| Crystal | Theory | Remark | Result |
|---|---|---|---|
| amorphous (SiO2)0.509(Al2O3)0.139(ZrO2)0.279(B2O3)0.073 | r²SCAN+rVV10 | a learned potential made the glass | harmonic cV at 100 K 0.237 J/(g K); harmonic cV at 150 K 0.369 J/(g K); harmonic cV at 200 K 0.479 J/(g K); harmonic cV at 250 K 0.569 J/(g K); harmonic cV at 300 K 0.642 J/(g K); harmonic cV at 400 K 0.749 J/(g K) |
| amorphous Si0.91B0.09O0.135N1.213 | r²SCAN+rVV10 | a learned potential made the glass | harmonic cV at 100 K 0.160 J/(g K); harmonic cV at 150 K 0.312 J/(g K); harmonic cV at 200 K 0.456 J/(g K); harmonic cV at 250 K 0.585 J/(g K); harmonic cV at 300 K 0.695 J/(g K); harmonic cV at 400 K 0.863 J/(g K) |
| amorphous Sb5Te22S73 | r²SCAN+rVV10 | a learned potential made the glass | harmonic cV at 100 K 0.263 J/(g K); harmonic cV at 150 K 0.322 J/(g K); harmonic cV at 200 K 0.358 J/(g K); harmonic cV at 250 K 0.380 J/(g K); harmonic cV at 300 K 0.394 J/(g K); harmonic cV at 400 K 0.410 J/(g K) |
| amorphous Si13C58N6H23 (at.%, 2.253 g/cm3) | r²SCAN+rVV10 | a learned potential made the glass | harmonic cV at 100 K 0.179 J/(g K); harmonic cV at 150 K 0.344 J/(g K); harmonic cV at 200 K 0.513 J/(g K); harmonic cV at 250 K 0.677 J/(g K); harmonic cV at 300 K 0.830 J/(g K); harmonic cV at 400 K 1.09 J/(g K) |
| amorphous (HfO2)0.901(Sc2O3)0.099 | r²SCAN+rVV10 | a learned potential made the glass | harmonic cV at 500 K 0.350 J/(g K); harmonic cV at 600 K 0.361 J/(g K) |
| amorphous (SnO2)0.561(Al2O3)0.223(Ga2O3)0.216 | r²SCAN+rVV10 | a learned potential made the glass | harmonic cV at 500 K 0.570 J/(g K); harmonic cV at 600 K 0.593 J/(g K) |
| amorphous Ge37Sb14Te39Se10 | r²SCAN+rVV10 | a learned potential made the glass | harmonic cV at 500 K 0.243 J/(g K); harmonic cV at 600 K 0.244 J/(g K) |
| amorphous Si20Te27S53 | r²SCAN+rVV10 | a learned potential made the glass | harmonic cV at 500 K 0.413 J/(g K); harmonic cV at 600 K 0.420 J/(g K) |
| amorphous (SiO2)0.773(Al2O3)0.166(B2O3)0.061 | r²SCAN+rVV10 | a learned potential made the glass | harmonic cV at 500 K 0.999 J/(g K); harmonic cV at 600 K 1.07 J/(g K) |
| amorphous (La2O3)0.358(Al2O3)0.308(HfO2)0.333 | r²SCAN+rVV10 | a learned potential made the glass | harmonic cV at 100 K 0.164 J/(g K); harmonic cV at 150 K 0.240 J/(g K); harmonic cV at 200 K 0.298 J/(g K); harmonic cV at 250 K 0.342 J/(g K); harmonic cV at 300 K 0.374 J/(g K); harmonic cV at 400 K 0.416 J/(g K) |
| amorphous As26Se69S5 | r²SCAN+rVV10 | a learned potential made the glass | harmonic cV at 500 K 0.324 J/(g K); harmonic cV at 600 K 0.326 J/(g K) |
| amorphous (La2O3)0.361(ZrO2)0.544(GeO2)0.095 | r²SCAN+rVV10 | a learned potential made the glass | harmonic cV at 500 K 0.437 J/(g K); harmonic cV at 600 K 0.448 J/(g K) |
| amorphous (HfO2)0.947(Nb2O5)0.053 | r²SCAN+rVV10 | a learned potential made the glass | harmonic cV at 500 K 0.335 J/(g K); harmonic cV at 600 K 0.346 J/(g K) |
| amorphous Si91B9 (at.%, 2.336 g/cm3) | r²SCAN+rVV10 | a learned potential made the glass | harmonic cV at 500 K 0.860 J/(g K); harmonic cV at 600 K 0.882 J/(g K) |
| amorphous (In2O3)0.716(Al2O3)0.119(SiO2)0.165 | r²SCAN+rVV10 | a learned potential made the glass | harmonic cV at 500 K 0.469 J/(g K); harmonic cV at 600 K 0.485 J/(g K) |
| amorphous Ge39Si11S50 | r²SCAN+rVV10 | a learned potential made the glass | harmonic cV at 500 K 0.501 J/(g K); harmonic cV at 600 K 0.508 J/(g K) |